Calculated properties

crystal  space group  system  functional  remark  result
clean β-Ga2O3(010) surface  -  surface O atom (bonded to H and 2 Ga; donating an H bond to Cl; 0.9 Å above the adsorbate-free surface's top heavy atom) beside reacted HCl (split into Cl (on Ga) and H (on O)), coverage = 0.73/nm2  r2SCAN on r2SCAN+rVV10 geometries  the surface is metastable, as it has a lower form; other products may be lower  Bader charge on O in the ground state -1.29 e; Bader atomic charge q(O) in the core-hole final state, hole charge counted -0.83 e
the gas-phase ion-pair formation e⁻ + Te(OH)(OtBu) → Te(OtBu)⁺ + OH⁻ + e⁻  -  -  PBE0-D3(BJ)//ωB97X-D3(BJ)  not checked against measurements  thermochemical threshold at 0 K 9.07 eV
reaction AlH2(Me-amd)* → AlH(Me-amd)* + H* on Al/Ru-terminated RuAl(110)  -  Me-amd: N,N'-dimethylacetamidinate  harmonic transition-state theory on r2SCAN+rVV10//rev-vdW-DF2  the same calculation in rev-vdW-DF2 missed its lab check on barriers; the slab's lower magnetic state isn't used  log10(k1/s⁻¹), forward step, T = 200 °C 12.5; log10(k1/s⁻¹), forward step, T = 300 °C 12.6; log10(k1/s⁻¹), forward step, T = 400 °C 12.7; log10 of the fraction of gas-phase collisions with the surface that lead to reaction at 300 °C 0.0
beta-Si3N4  P63/m  vanadium (V, which isn't a vacancy) on Si's site, charge -2, spin 3/2, about Cs symmetry, nucleus: V with 4 N at 1.98 to 2.00 Å, part of the defect and with the most spin  DD-PBE0 on HSE06 geometries  transition-metal guests' couplings missed their lab check; the orbital term is left out, and may be large  isotropic part of the ⁵¹V A tensor -94.5 MHz; vanadium-51 axial hyperfine parameter b (with A∥ = a + 2b) -17.4 MHz
hydroxylated α-cristobalite SiO2(101) (single silanols, 4.9 OH/nm²)  -  band of the O-H stretch of hydrogen-bonded OH bonded to Si (the lower in wavenumber of 2 such; one mode per cell) at the reacting site after the step Hf-O-H* + AlMe3 → Hf-O-AlMe2* + CH4 (earlier: HfCl4 binds at O-H and loses Cl as HCl, then H2O replaces the grafted group's Cl with OH, releasing HCl (three times)), cell area 1.6 nm²  rev-vdW-DF2  such values missed their lab check in r2SCAN+rVV10; the product may have lower forms  ν̃_harm 2963 cm^-1
Al2SbAs  P-4m2, No. 115  potassium-on-aluminum substitution, ordered alloy  r2SCAN+rVV10 with HSE06 band edges  unreliable, as a larger cell changes the relaxation energy greatly  E_rel (h⁺ capture at q = -1) 0.19 eV; average vibrational quantum for hole capture by a center of charge -1 19 meV
amorphous In-Ga-Zn oxide (In:Ga:Zn = 2:1:1)  -  Zn atom (neighbours O at 1.89, 1.91 and 2.06 Å; H at 1.66 Å; nearest metal In at 2.88 Å; 1.66 Å from the defect) at an O vacancy with one H 3.4 Å away (charge -1; as H on metal; the missing O was bonded to 3 In and 1 Zn; the metals nearest to the vacant site are Ga at 1.6 Å, In at 1.7 Å, In at 2.4 Å, Zn at 3.0 Å and In at 3.6 Å)  HSE06 on r2SCAN geometries  such values missed their lab check; a learned potential made the glass; metals trap two of the electrons, and in HSE06 such forms are almost never as stable as charge +1  ⁶⁷Zn quadrupole coupling constant (C_Q) -25.7 MHz; EFG asymmetry parameter η 0.69
amorphous InGaZnO4 with an amorphous Al2O3 overlayer  -  added Cl atom (bonded to 2 Ga at 2.55 to 2.62 Å and 1 In at 2.58 Å; 2.0 Å into the amorphous InGaZnO4 from the interface) at an O vacancy with added 2 Cl (charge 0; 0.4 Å into the amorphous InGaZnO4 from the interface) in a stack  PBEsol ΔSCF on HSE06 geometries  atoms' shifts narrowly missed their lab check; one small model of the interface; includes a wider rearrangement of the stack  Cl 2p3/2 core-level binding energy referenced to the a-InGaZnO4 VBM (calibrated against one experimental line) 196.99 eV
amorphous In-Ga oxide (In:Ga = 3:1)  -  O atom (neighbours Ga at 1.97 Å (which has 6 O), In at 2.10 Å (5 O), In at 2.19 Å (6 O), In at 2.29 Å (6 O)), defect-free, quenched sample 7  HSE06 ΔSCF on r2SCAN geometries  not checked against measurements; a learned potential made the glass  O 1s core-level binding energy shift relative to the O average in the defect-free film 0.23 eV
the gas-phase oxygen transfer RuCl4 + N2O → RuOCl4 + N2  -  -  transition-state theory with Eckart tunneling on ωB97M-V//ωB97X-D3(BJ)  this method missed its lab check on rates; a ground state's spin is unsure; spin-contaminated; a far lower saddle may exist  log10 of the high-pressure-limit rate constant (cm³ molecule⁻¹ s⁻¹) at 100 °C -37.9; log10 of the high-pressure-limit rate constant (cm³ molecule⁻¹ s⁻¹) at 200 °C -32.5; log10 of the high-pressure-limit rate constant (cm³ molecule⁻¹ s⁻¹) at 300 °C -29.0; log10 of the high-pressure-limit rate constant (cm³ molecule⁻¹ s⁻¹) at 400 °C -26.5
gaseous Si(CF3)Cl  -  name: chloro(trifluoromethyl)silicon  binary-encounter-Bethe (BEB) theory on G0W0 levels//ωB97X-D3(BJ)  not checked against measurements  total ionization cross section at an incident electron energy of 12 eV 0.238 Å²; total ionization cross section at an incident electron energy of 15 eV 1.01 Å²; total ionization cross section at an incident electron energy of 20 eV 3.03 Å²; total ionization cross section at an incident electron energy of 30 eV 6.59 Å²; total ionization cross section at an incident electron energy of 50 eV 9.91 Å²; total ionization cross section at an incident electron energy of 70 eV 11.0 Å²
non-crystalline Ga-Zn oxide of metal composition Ga:Zn = 1:5  -  O atom (bonded to 1 Ga and 2 Zn; 2.70 Å from the defect) at an O vacancy with one H 2.3 Å away (charge -1; as H on metal; the missing O was bonded to 1 Ga and 3 Zn; the metals nearest to the vacant site are Zn at 1.3 Å, Ga at 1.5 Å, Zn at 2.0 Å, Zn at 2.4 Å and Zn at 3.5 Å)  r²SCAN  not checked against measurements; a learned potential made the glass; metals trap two of the electrons, and in HSE06 such forms are almost never as stable as charge +1; without the cell's charged background, about 0.2 eV higher per unit of positive charge; with the core hole its sign may differ  initial-state O 1s core-level binding energy shift relative to the O average in the defect-free film -0.16 eV; initial-state oxygen 1s core-electron binding energy minus that of the same atom without the defect 0.02 eV
non-crystalline Ga-Zn oxide of metal composition Ga:Zn = 1:1  -  O atom (bonded to 1 Ga and 2 Zn at 1.81 to 1.96 Å), quenched, defect-free, sample ID 5  LAK on r2SCAN geometries  such values missed their lab check; a learned potential made the glass  C_Q (e²qQ/h) of ¹⁷O 3.89 MHz
bare CoSi2(111), ending in a Si-Co-Si trilayer  -  surface Co atom (bonded to 7 Si, and to Cl of the adsorbate; 0.4 Å below the adsorbate-free surface's top heavy atom) beside intact adsorbed MoOCl4, coverage 0.91 per nm²  PBEsol ΔSCF on r2SCAN+rVV10 geometries  its lab check passed, but had no case like this; partly dissociated, with a bond stretched by over 18%; its calibration, in a metal, may not carry over; at best metastable, as a reacted form is lower  EB(Co 2p3/2) (EF = 0, calibrated to one experimental line) 778.35 eV
glassy InGaZnO4  -  one N2 molecule, at one cell's bottleneck, in a ring of 4 In, 2 Zn and 6 O atoms, centred 1.84 Å from the nearest atom of the undisturbed glass, closest contact N to Zn 2.06 Å, at the transition state  r2SCAN+rVV10  a learned potential made the glass; bonds of the glass change; a lower path may be missing  Bader charge q_mol of the molecule -0.16 e; bond distance within the molecule 1.118 angstrom; Δr_max of the host atoms 1.12 angstrom; deformation energy of the glass 2.77 eV
rhenium-doped 2H-MoSe2 (P63/mmc) at a doping level of 6.7×10²⁰ atoms/cm³ (4.17% Mo-site substitution)  -  layered bulk crystal, periodic neutral dopants, pristine r2SCAN+rVV10 cell, no SOC  TASK on r2SCAN+rVV10 geometries  the same calculation in HSE06 missed its lab check; the sampled k-points may miss some valleys  optical effective mass m*_opt of the dopant-free host with as many extra electrons and a uniform neutralizing background 0.746 m_e; unscreened plasma energy ħω_p of the undoped host at the same electron density in jellium 1.12 eV
AlN  -  beryllium-on-aluminum substitution neighboring a silicon-on-aluminum substitution, charge +1, spin 1/2, about Cs symmetry, nucleus: Al with 4 N at 1.87 to 1.90 Å, 1.89 Å from the atom with the most spin, mean of 2 alike  PBEsol on HSE06 geometries  -  ²⁷Al quadrupolar coupling constant 4.65 MHz; net spin within the atom's Voronoi cell 0.000 electrons
reaction of [Pt(NH2OH)(H2O)3]²⁺ with NH2OH in water to give [Pt(NH2OH)2(H2O)2]²⁺ and H2O  -  ligand, in any protonation state: hydroxylamine  r2SCAN-D4/SMD//B3LYP-D4 with 12 explicit outer waters  the same calculation in ωB97M-V/SMD missed its lab check; the method's mean absolute error on like measurements is 2.9 log units  decadic logarithm of the complexation constant at 25 °C 9.6
pristine TiN(100)  -  one impact of a neutral 50 eV Ar atom, incident at 30° from the normal, on a line that passes 0.06 Å from N at the top and 1.98 Å from Ti 0.2 Å below the top, slab at 0 K, depths below the host's highest atom, negative above it  r2SCAN molecular dynamics  one trajectory, not a mean  depth of the projectile at t = 26.3 fs -0.81 angstrom; depth of the projectile at t = 27.5 fs -0.71 angstrom; depth of the projectile at t = 62.8 fs 0.10 angstrom; depth of the projectile at t = 150.7 fs -0.87 angstrom; depth of the projectile at t = 193.5 fs -2.76 angstrom; depth of the projectile at t = 219.7 fs -4.05 angstrom
an N vacancy near the interface of SiO2 on the polar faces of GaN  -  3.9 Å into the GaN from interface 1, the Ga face, (0001), of GaN against SiO2  TASK  one site in one model; shallow levels aren't counted  stable charge state at the VBM of GaN 3 e; q (EF at GaN CBM) -1 e
cubic Y2O3  -  aluminum-on-yttrium substitution neighboring a nitrogen-on-oxygen substitution, charge +2, spin 1/2, on the Y site with 6 O at a mean 2.28 Å, about C1 symmetry, nucleus: O with 1 N at 1.39 Å and 3 Y at 2.27 to 2.54 Å, 1.39 Å from the atom with the most spin  HSE  -  p-projected spin magnetization within the atom's PAW sphere 0.137 electrons
2H-WSe2  -  oxygen-on-selenium substitution neighboring a missing tungsten atom, 2H polytype, lattice fixed to experiment, defect charge -1, point group Cs  GGA-PBEsol  the ground state's spin is unsure  average O–W bond length over 2 bonds to the defect O 1.950 angstrom
GaN  -  iron-on-gallium substitution neighboring an indium-on-gallium substitution, charge +1, spin 2, about Cs symmetry, nucleus: Ga with 4 N at 1.94 to 1.98 Å, 3.17 Å from the atom with the most spin, mean of 2 alike  HSE  the isotropic part lacks core polarization  principal value of A(⁶⁹Ga) closest to zero 13.3 MHz; ⁶⁹Ga A-tensor eigenvalue of intermediate magnitude 14.0 MHz; gallium-69 hyperfine parameter along the principal axis of strongest coupling 16.7 MHz
non-crystalline In-Ga oxide of metal composition In:Ga = 1:2  -  O atom (neighbours In at 2.08 Å (which has 5 O), In at 2.09 Å (5 O), In at 2.15 Å (5 O)), non-defective cell, melt-quench realization 3, spectrum broadened by 1 eV, photon energies calibrated using the experimental ZnO peak  LAK with a full core hole on r2SCAN geometries  not checked against measurements; a learned potential made the glass  O K-edge σ_abs at peak 1 of 4 1.04 Mb; peak absorption cross section at the oxygen K edge (2nd peak out of 4) 0.59 Mb; absolute height of the 3rd of 4 oxygen K-edge absorption peaks 0.63 Mb; O K-edge XAS peak cross-section (peak 4 of 4) 0.38 Mb